Computed values

[r²SCAN+rVV10] monolayer of GeS isostructural with SnS, ε_armchair = +4%, zigzag axis fixed, relaxed from a polar configuration (remark: not checked against measurements): shortest Ge–S bond length for 5-coordinate Ge = 2.41 Å, max d(Ge-S) for CN(Ge) = 5 = 3.64 Å
[r2SCAN meta-GGA] InGaZnO₄ in a low-density amorphous state at 5.24 g/cm³, In atom (bonded to 6 O; 3.89 Å from the defect) at interstitial H (charge +1; as a hydroxyl; nearest metals Zn at 2.5 Å, Zn at 2.5 Å, In at 2.8 Å, In at 2.8 Å and Ga at 2.9 Å) (remark: not checked against measurements; a learned potential made the glass; includes a lasting rearrangement of the glass; without the cell's charged background, about 0.2 eV higher per unit of positive charge; with the core hole its sign may differ): initial-state In 1s binding energy relative to the average for indium in the defect-free film = 0.06 eV, initial-state contribution to the In 1s binding energy shift, referenced to the same atom with no defect present = 0.03 eV
[LC-ωPBE-D3(BJ)/SMD//B3LYP-D4] the aqueous cleavage of the Si-H bond of Si(BH3⁻)(SiH3)(OH)-H (a cluster model of silicon with boron) by F⁻, 3 further explicit waters, etchant at 1 mol/L, associative path (remark: this method missed its lab check; continuum solvation is poor at so high a charge): free energy of activation ΔG_act (25 °C, max. rise from reactants or any prior minimum) = 115.9 kJ/mol, log10(k_Eyring/s⁻¹) per bond at 25 °C with 1 mol/L etchant = -7.5
[r2SCAN meta-GGA] B at an interstitial site in the Σ9(114)[11̄0] symmetric tilt grain boundary of bcc W, uniaxial tensile strain along the GB normal at 0 K with fixed transverse dimensions, one boron atom per 0.21 nm² of GB, bicrystal of 34 sites, 4.5 Å wide at its narrowest, 13 Å between GBs, strain measured from the undoped bicrystal's length: distance between the W-W neighbours that the load stretches most (at 0% strain) = 3.12 Å, maximum void radius under 0% tensile strain, atomic radii not subtracted = 1.9 Å
[r2SCAN meta-GGA] Ta in Im-3m, in compression along [110], other stresses relaxed: Ta–Ta bond length (most elongated bond, 0% compressive strain) = 3.303 Å, Ta–Ta bond length (most elongated bond, 0.8% compressive strain) = 3.316 Å, Ta–Ta bond length (most elongated bond, 2% compressive strain) = 3.336 Å, Ta–Ta bond length (most elongated bond, 4% compressive strain) = 3.371 Å, Ta–Ta bond length (most elongated bond, 6% compressive strain) = 3.407 Å, Ta–Ta bond length (most elongated bond, 8% compressive strain) = 3.452 Å
[r2SCAN meta-GGA] 4H-SiC in P63mc, vacancy of Si, on the quasi-cubic site of Si, net spin 2 μB at charge -2 and 1 μB at charge -3 (remark: such values missed their lab check): Franck–Condon energy EFC in final charge state -2, from the ground-state geometry of initial charge state -3 = 0.29 eV, S (q = -2, from the q = -3 geometry) = 3.8, effective phonon energy ħΩ in charge state -2, along the -2/-3 configuration coordinate = 64 meV, Franck–Condon energy EFC in final charge state -3, from the ground-state geometry of initial charge state -2 = 0.26 eV, S (q = -3, from the q = -2 geometry) = 3.4, effective phonon energy ħΩ in charge state -3, along the -2/-3 configuration coordinate = 66 meV
[r2SCAN meta-GGA] gallium phosphide, Oᵢ, neutral charge state (remark: rough, as an atom is too loosely held to be harmonic): O–P stretching force constant for the nearest P atom = 31.2 eV/Å², O–Ga stretching force constant for the nearest Ga atom = 14.9 eV/Å², O–Ga stretching force constant for the 2nd nearest Ga atom = 0.8 eV/Å², O–P stretching force constant for the 2nd nearest P atom = 1.8 eV/Å², O–P stretching force constant for the 3rd nearest P atom = 1.7 eV/Å²
[r²SCAN + spin-orbit coupling + Boltzmann transport with a constant relaxation time] monoclinic B₅Ca₂Os₃ in C2, relaxed using the r2SCAN functional, b the shortest axis and a the longest (remark: the same calculation in r2SCAN missed its lab check on Hall coefficients for a constant mean free path; the mean Hall coefficient's sign depends on the scattering that is assumed): low-field ordinary Hall constant at 295 K, averaged over field directions (positive if hole-like) = 0.943 ×10⁻¹⁰ m³/C
[rev-vdW-DF2] RuH(PF₃)₂(a) → RuH(PF₃)(a) + PF₃(a) on the ruthenium (0001) surface (remark: this method puts whole depositions too far uphill; a bond is so stretched that an adsorbate may be little more than its pieces; a ligand is bound by another atom than usual): ΔE_rxn (species adsorbed separately) = -0.50 eV
[r2SCAN meta-GGA] sulfur segregated at the Mo(110)∥Si-terminated 3C-SiC(111) coincidence interface, one solute atom per 0.84 nm², with SiC strained 2.3% and 0.2% to fit a 6:5 surface-cell match at 19.5° rotation (remark: not checked against measurements; an idealized interface, with no sites tried inside the SiC): surface segregation energy, substitutional solute in bulk Mo to the Mo fracture surface, negative if bound = -4.71 eV
[RPBE ΔSCF on r²SCAN+rVV10 geometries] clean Si-Co-Si trilayer-terminated CoSi₂(111), C atom (bonded to 3 H and C; one of 2 alike) of intact adsorbed iPrOH, adsorbate coverage of 0.91 per nm² (remark: not checked against measurements; the hole is probably overscreened in this small cell): core-level C 1s binding-energy shift (relative to C bonded to 3 H and C in gaseous iPrOH, after adding the adsorbate-free surface's work function) = 0.11 eV
[CCSD(T)//ωB97X-D3(BJ)] gaseous SeEt2, name: diethylselenium: IE_v = 8.17 eV
[binary-encounter-Bethe (BEB) theory on Hartree-Fock orbitals with an ωB97M-V threshold] gaseous c-Si5H10, name: cyclopentasilane (remark: not checked against measurements): total ionization cross section at an incident electron energy of 70 eV = 20.0 Å², total ionization cross section at an incident electron energy of 100 eV = 18.4 Å², total ionization cross section at an incident electron energy of 200 eV = 13.4 Å², total ionization cross section at an incident electron energy of 500 eV = 7.33 Å², total ionization cross section at an incident electron energy of 1000 eV = 4.31 Å²
[ωB97M-V without VV10//ωB97X-D3(BJ)] gaseous Ti(OiPr)2, name: diisopropoxotitanium (remark: not checked against measurements): average static electronic dipole polarizability = 20.4 Å^3
[rev-vdW-DF2] bare monoclinic HfO2(-111), ordered monolayer of the carboxylic acid C13H23F3O2 (R-COOH → RCOO* + H*, R = 12,12,12-trifluorododecyl, H* on a surface anion) (remark: not checked against measurements; a small difference, which magnifies errors): ΔE_rxn per additional molecule for a coverage change from 2.29 to 4.58 nm⁻² (exothermic if negative) = -2.1 eV
[RPBE//r²SCAN+rVV10] Si(111):H, neutral Al atom on Si's site, 1.15 nm² surface cell (remark: r2SCAN+rVV10 missed its lab check): segregation energy from the eighth atomic layer to the top atomic layer (negative if favourable) = 0.12 eV, segregation energy from the eighth atomic layer to the second atomic layer (negative if favourable) = 0.11 eV, segregation energy from the eighth atomic layer to the third atomic layer (negative if favourable) = -0.04 eV, segregation energy from the eighth atomic layer to the fourth atomic layer (negative if favourable) = 0.00 eV, segregation energy from the eighth atomic layer to the top atomic layer, with that site's H gone to the gas as ½ H2 (negative if favourable) = 0.16 eV
[PBEsol ΔSCF on r²SCAN+rVV10 geometries] fluorinated anatase TiO2(101), with 5.2 terminal F and 5.2 bridging F per nm², surface Ti atom (bonded to 2 F and 4 O; 1.7 Å below the surface's top heavy atom; one of 6 alike) (remark: its lab check passed, but had no case like this; its calibration, in a metal, may not carry over; less sure, as electrons probably drifted into a level that the hole pulls down; functionals disagree widely; less sure for a transition metal in a compound): Ti 2p3/2 core ionization energy (vacuum-level reference, calibrated using one measured peak) = 465.13 eV
[transition-state theory on RPBE with r²SCAN+rVV10's prefactor] single Pt adatom at a close-packed step on vicinal Mo(110) (remark: the same calculation in r2SCAN+rVV10 missed its lab check on barriers): single-path rate of terrace migration by hopping at 25 °C = 1200 s⁻¹, single-path rate of terrace migration by hopping at 100 °C = 74000 s⁻¹, single-path rate of terrace migration by hopping at 250 °C = 8.2e+06 s⁻¹, single-path rate of terrace migration by hopping at 400 °C = 1.1e+08 s⁻¹
[transition-state theory on optB88-vdW//r²SCAN+rVV10] bare TiN(100), reaction RuO4 → RuO3* + O* at a full inhibitor layer of butanethiol (bound by BuSH → C4H9S* + ½ H2; 5.6 per nm²), less one molecule per cell,, 1.78 nm² cell, gas at 10 Pa (remark: not checked against measurements; from a constrained structure, not a true saddle; its electronic state is in doubt; the adsorbed precursor is ionized, so this holds only at about one per cell; the inhibitors move aside, over an unknown barrier; the reference layer relaxed to a lower form; the top may be a constrained point on the way into the layer; with estimated vibrations): common logarithm of the net per-site reaction rate in s⁻¹ at 150 °C, competition from other reactions ignored = 3.5, common logarithm of the net per-site reaction rate in s⁻¹ at 250 °C, competition from other reactions ignored = 2.9, common logarithm of the net per-site reaction rate in s⁻¹ at 350 °C, competition from other reactions ignored = 2.6
[B2GP-PLYP-D3(BJ)//ωB97X-D3(BJ)] gaseous CH2Cl2, name: dichloromethane: IE_v = 11.30 eV, AIE = 10.96 eV
[optB88-vdW//rev-vdW-DF2] Magnéli phase V5O9 in P-1 (remark: not checked against measurements; open d shells are described poorly without a U): harmonic-phonon reaction free energy for formation from solid V and O₂ gas (200 °C, 1 bar) = -2.310 eV atom⁻¹, harmonic-phonon reaction free energy for formation from solid V and O₂ gas (300 °C, 1 bar) = -2.249 eV atom⁻¹, harmonic-phonon reaction free energy for formation from solid V and O₂ gas (400 °C, 1 bar) = -2.189 eV atom⁻¹
[harmonic transition-state theory on r²SCAN+rVV10//rev-vdW-DF2] formation of CH₃* and SiBr₂* from SiBr₂CH₃* on (021)-oriented C49-TiSi₂ with silicon termination (axis convention a < c < b) (remark: the same calculation in rev-vdW-DF2 missed its lab check on barriers; a lower path, on which other bonds change too, may exist): log10 kf(200 °C) in s⁻¹ = -3.8, log10 kf(300 °C) in s⁻¹ = -0.9, log10 kf(400 °C) in s⁻¹ = 1.1, log10 kb (s⁻¹ per site, unit coverages) at 300 °C = -4.1
[ωB97M-V//ωB97X-D3(BJ)] gas-phase dissociative ionization e⁻ + NbMe5 → NbMe4 + CH3⁺ + 2 e⁻ (remark: not checked against measurements): thermodynamic threshold (T = 0 K) = 11.59 eV
[RPBE ΔSCF on r²SCAN+rVV10 geometries] clean RuAl(110) slab, Mo atom (in Cl3MoO; bonded to O and 3 Cl, and to 2 Ru of the surface) of reacted MoOCl4 (split into Cl3MoO (on Al and Ru) and Cl (on Al and Ru)), adsorbate coverage of 1.00 per nm² (remark: not checked against measurements; other products may be lower; less sure for a transition metal in a compound): Mo 3d5/2 XPS chemical shift with respect to Mo bound to O and 4 Cl in gas-phase MoOCl₄, aligned to the vacuum level by adding the adsorbate-free surface's work function = -5.85 eV